First-principles data

With BEEF-vdW on rescaled rev-vdW-DF2 geometries, we obtain for H in-diffusion at the ferromagnetic Co(0001) surface (the most weakly bound atom of an adsorbed layer of 10.5 H atoms/nm² (5 per cell), with the others left on the surface, from its most stable site up to 2.15 Å deep to that 2.15 to 4.3 Å deep) (remark: not checked against measurements) a zero-point-exclusive overall barrier height of 0.60 eV.
With rev-vdW-DF2, we obtain for the band of the antisymmetric Hf-N stretch of N bonded to two C and Hf (mixed with the rock of CH3 bonded to N; one mode per cell) at the reacting site after the step O-H* + Hf(NMe2)4 → O-Hf(NMe2)3* + HNMe2 on hydroxyl-terminated MgO(111) (bridging OH, 13.1 nm⁻²) (0.9 nm² cell) (remark: not checked against measurements; the product may have lower forms) an out-of-plane IR intensity per cell of 0.2 km/mol.
With r2SCAN+rVV10, we obtain for a surface Si atom (bonded to H and 2 Si, and to Ni of the adsorbate; 0.3 Å above the adsorbate-free surface's top heavy atom) beside the adsorbed product of the step Si-H* + NiCp2 → Si-Ni(C5H5)* + CpH on Si(100)-(2×1):H with H–Si–Si–H dimers (coverage 0.85 per nm²) (remark: the product may have lower forms) a Si–H bond length of 1.50 Å, a minimum Si–Si bond length of 2.39 Å, a maximum Si–Si bond length of 2.42 Å and a distance from surface Si to the bonded Ni atom of the adsorbate of 2.34 Å.
With r2SCAN+rVV10, we obtain for the ligand transfer F* + AlCl(CH3)2 → CH3* + AlFCl(CH3), which hands CH3 to a top Al atom (originally bonded to 2 O and 2 F; already with 2 CH3 in place of as many F) on fluorinated alpha-Al₂O₃(0001), 10.2 F/nm² (1.37 nm² cell) (remark: this method missed its lab check on barriers; a lower path may exist; the barrier may be largely the molecule's release from another site; the starting surface has a lower form) an activation barrier relative to the adsorbed state of 2.71 eV, a transition-state energy relative to the separated reactants of 1.13 eV and a reverse barrier height referenced to the adsorbed products of 0.41 eV.
Calculations on an O atom (bonded to 4 Zn at 1.96 to 2.01 Å) in amorphous In-Zn oxide (In:Zn = 1:3) (defect-free, quenched sample 7) with r2SCAN meta-GGA (remark: such values missed their lab check; a learned potential made the glass) yield a ¹⁷O quadrupolar coupling constant C_Q of -1.45 MHz and an EFG asymmetry parameter η of 0.26.
With HSE06 on r2SCAN+rVV10 geometries, we obtain for wurtzite AlN with In on 16.7% of the cation sites and Gd on 16.7% of the cation sites (stress-free, one quasi-random Al32In8Gd8N48 cell) (remark: this method missed its lab check; 4f levels left out) a calculated Eg (counting any defect levels) of 3.3 eV.
Calculations on a free-standing 0.65 nm diameter [0001] nanowire of TaSi2 (P6222) (15 atoms per repeat, as Ta5Si10, 300 K, current along the wire) with RPBE on rescaled r2SCAN geometries (remark: not checked against measurements; partly reconstructed from the ideal cut) yield a ballistic conductance at E − EF = -0.2 eV of 0.883 G₀, a ballistic conductance at E − EF = -0.1 eV of 1.89 G₀, a ballistic conductance at E − EF = +0.1 eV of 2.13 G₀ and a ballistic conductance at E − EF = +0.2 eV of 2.99 G₀.
With HSE06 hybrid DFT, we obtain for Al on Zr's site next to C on O's site in monoclinic ZrO2 (P21/c) (charge +2, spin 1/2, on the O site with 3 Zr at a mean 2.09 Å, about C1 symmetry, nucleus: Zr with 6 O at 2.02 to 2.29 Å and 1 C at 2.63 Å, 2.63 Å from the atom with the most spin) a ⁹¹Zr quadrupole coupling constant CQ of 51.9 MHz, an EFG asymmetry parameter η of 0.31, a spin-up minus spin-down electron count in the atom's Voronoi cell of 0.119 electrons, a s-orbital spin population in the atom's PAW sphere of 0.008 electrons, a Np↑ − Np↓ in the atom's PAW sphere of 0.003 electrons and an atomic d spin population ρd (PAW sphere) of 0.069 electrons.
With r2SCAN+rVV10, we obtain for initially bare Ge(100), with buckled dimers (p(2×2)), after adsorbing 6.3 S per nm² (1.28 nm² cell) (remark: a rebuilt layer, which a real surface needn't reach; from a provisional projection) a mean S-Ge ICOHP for added S bonded to 2 Ge of -5.80 eV and an average S–Ge ICOBI of added S atoms coordinated to 2 Ge of 0.94.
Calculations on an O atom (bonded to 3 In and 1 Zn; 3.89 Å from the defect) at an O vacancy with one H 4.1 Å away (charge +1; as H on metal; the missing O was bonded to 4 In; the metals nearest to the vacant site are In at 2.2 Å, In at 2.3 Å, In at 2.5 Å, In at 2.7 Å and Zn at 2.9 Å) in amorphous In-Zn-O with In:Zn = 5:1 with r2SCAN meta-GGA (remark: such values missed their lab check; a learned potential made the glass) yield a ¹⁷O quadrupolar coupling constant C_Q of 1.82 MHz and an EFG asymmetry parameter η of 0.66.
Calculations on InGaZnO4 (R3m) with Ce on 11.1% of the Zn sites (1.4×10²¹ cm⁻³) (crystal with Ga and Zn in separate layers, periodic array of neutral dopants, at the undoped r2SCAN lattice, no spin-orbit coupling) with r2SCAN meta-GGA (remark: not checked against measurements) yield a Ce character at the bottom of the conduction band of 1.1 % and a conduction band edge spin splitting (minority minus majority) of 0.007 eV.
With ωB97M-V//ωB97X-D3(BJ), we obtain for the gas-phase protolysis Hf(OH)Cl3 + H2O → Hf(OH)2Cl2 + HCl (remark: this method missed its lab check on transition metals' reaction enthalpies) a ΔrH(298 K) of 17.5 kJ mol⁻¹, a reaction Gibbs energy ΔrG at 100 °C and 1 bar of 14.9 kJ mol⁻¹, a reaction Gibbs energy ΔrG at 200 °C and 1 bar of 13.7 kJ mol⁻¹, a reaction Gibbs energy ΔrG at 300 °C and 1 bar of 12.3 kJ mol⁻¹ and a reaction Gibbs energy ΔrG at 400 °C and 1 bar of 10.7 kJ mol⁻¹.
With optB86b-vdW, we obtain for an antiparallel bilayer of CdCl2 on GaSe in AbbA AcB stacking (sites lettered from the bottom, anions in capitals, strained to a common lattice) (remark: not checked against measurements) an electrostatic potential difference (vacuum above minus vacuum below) of 15.4 mV.
With r2SCAN meta-GGA, we obtain for an ordered substitutional alloy with Pb occupying 1/16 of the Ru sites in ruthenium metal (Ru) (P6₃/mmc, No. 194) (neutral Ru15Pb cell of symmetry P-6m2, in tension along [0001], other stresses relaxed) (remark: run without spin, though a magnetic state lies lower at the highest stress) a true stress at 12.5% elongation of 28.3 GPa, a true stress at 15% elongation of 27.7 GPa and a true stress at 17.5% elongation of 26.5 GPa.
Calculations on an Ir dopant on an Al site (IrAl) in wurtzite aluminum nitride (charge +1, spin 1/2, about C1 symmetry, nucleus: Al with 4 N at 1.87 to 1.88 Å, 3.25 Å from the atom with the most spin) with r2SCAN on HSE06 geometries (remark: the sign means little, as η is near 1) yield a ²⁷Al nuclear quadrupole coupling constant (NQCC) of 2.20 MHz.
Calculations on the reaction Si* + F* + H2O(g) → Si(OH)* + HF(g) at a top Si atom (originally bonded to 3 N and 1 F) on β-Si₃N₄(0001) (θ_F = 6.0 nm⁻², θ_NH = 6.0 nm⁻²) (1.50 nm² cell) with HSE06-D3(BJ)//r2SCAN+rVV10 (remark: not checked against measurements) yield an energy of reaction for ligand uptake of 0.37 eV.
Calculations on an Al dopant on an Y site neighboring a N dopant on an O site (AlY–NO) in cubic yttria (charge 0, spin 1/2, on the Y site with 6 O at a mean 2.28 Å, about C1 symmetry, nucleus: N with 1 Al at 1.95 Å and 3 Y at 2.46 to 2.56 Å, part of the defect and with the most spin) with HSE06 hybrid DFT yield a Np↑ − Np↓ in the atom's PAW sphere of 0.528 electrons.
With rev-vdW-DF2//r2SCAN+rVV10, we obtain for the etch step *WBr4 + *Br → WBr5(g) (the W is an adatom, and takes Br from the terrace) on W(110) whose terrace holds 3.5 Br atoms per nm² (1.13 nm² cell) (remark: not checked against measurements; other bonds change too) an E_rxn to the adsorbed product state of 0.81 eV.
With r2SCAN+rVV10, we obtain for an O vacancy near the interface of SiO2 on the polar faces of 4H-SiC (5.6 Å into the amorphous SiO2 from interface 2, the C face, (000-1), of 4H-SiC against SiO2, total charge 0, reaction: Si-Si + a free H atom → Si• + H-Si, or a bridge of H) (remark: one path at one site in one model; not checked against measurements) an energy of the initial state relative to the neutral site alone and an isolated H atom of -0.13 eV, a relative energy of the transition state, referenced to the neutral site plus a free H atom of -0.02 eV and a final-state energy referenced to the neutral site and a free hydrogen atom of -1.20 eV.
With HSE06 (partly with r2SCAN force constants) + T-matrix and Boltzmann transport, we obtain for Ba on In's site in ZnInGaO4 (R3m) (ordered model, charge -1, no free-carrier scattering, 1e20 defects/cm³, averaged over directions) (remark: the same calculation in r2SCAN missed its lab check on dopants that give free carriers; the real, disordered material conducts heat much less well) a lattice thermal conductivity at room temperature with defect scattering from the mass difference only of 24.4 W m⁻¹ K⁻¹.
Calculations on H₂* + F* → HF* + H* on Rh(111) (11.9 F/nm² precoverage) (1.01 nm² cell) with rev-vdW-DF2 (remark: this method missed its lab check on clean surfaces' barriers; an adsorbed state may be short-lived) yield a reverse reaction barrier with respect to separately adsorbed products of 1.92 eV.
Calculations on an interstitial Fe atom (Feᵢ) in Zn₄SeS₃ (P4̄3m, No. 215) (an ordered alloy) with HSE06 hybrid DFT yield a nearest-neighbour distance dNN of Fe (neighbour: S), charge +2 of 2.33 Å, a nearest-neighbour distance dNN of Fe (neighbour: S), charge +1 of 2.35 Å and a nearest-neighbour distance dNN of Fe (neighbour: S), charge 0 of 2.32 Å.
Calculations on the reaction O-BMe2* + NH3 → O-BMe(NH2)* + CH4 (co-reactant's ligand exchange; following O-H* + BMe3 → O-BMe2* + CH4; the grafted B is bonded to one O of the surface) on SiO₂(101) (α-cristobalite, 4.9 single silanols/nm²) (1.63 nm² cell) with r2SCAN+rVV10 (remark: not checked against measurements) yield a reactant adsorption energy (negative if bound) of -0.98 eV, an energy of reaction ΔEr (reactants and products both separated) of -1.28 eV, a reaction energy from separated reactants to separated products at the most favorable site found of -1.41 eV, a reaction energy ΔEr before product desorption, referenced to the separated reactants of -1.47 eV and a desorption energy of the gas-phase product of 0.19 eV.
Calculations on Cd on In's site next to P on In's site in zinc-blende InP (F-43m) (charge +1, Cs symmetry, local vibrational mode: the 2nd highest of 9 found about its light atoms) with PBEsol at r2SCAN's lattice (remark: further local modes may be missing) yield a harmonic frequency calculated in the 64-atom host supercell with one k-point of 369 cm⁻¹.